Computed values

With DFT (PBEsol), we obtain for AlB2-type TaB<sub>2</sub>(11-20) surface (6.2 Å slab) a work function of 4.88 eV. Measurements on TaB2 (P6/mmm) find a work function of 4.09 eV (298 K).
Calculations on a sheet of ZnSiCS with PBE+D3(BJ) (remark: doubtful) yield a work function of 3.92 eV.